Calculated properties

formula & system & theory & remark & binding energy (positive if bound) relative to a free NH radical, charge 0 before and after [eV] & binding energy relative to the gas-phase NH radical (positive when bound), Fermi energy at the VBM of Si [eV] & NH-radical binding energy, positive if bound, Fermi level at the gap center of Si [eV] & energy released on binding a free NH radical, Fermi level at the conduction band minimum of Si [eV] \\
\hline
regular Si-Si bond with added NH near the interface of SiO2 on Si(001) & distance from interface 2 into the amorphous SiO2: 0.2 Å & r2SCAN & one site in one model; a lower structure may be missing; not checked against measurements & 4.65 & 4.65 & 4.65 & 4.65 \\